* Hg2Cd2ZnSe5 in I-4m2: HSE06 with spin-orbit coupling computed band gap 0.66 eV
* Nb2O2(Se2O5)(SeO3)2 in Pc: r2SCAN+rVV10 formation energy from the elements -1.57 eV per atom